Calculated properties

an O vacancy in amorphous In-Y oxide (In:Y = 5:1) by HSE06 (remark: a learned potential made the glass; probably too shallow; leaves out levels buried in the valence band; some of its traps are shallow in r2SCAN, and may ionise in a larger cell) → standard deviation over sites of the occupied Kohn-Sham defect level, charge 0 0.28 eV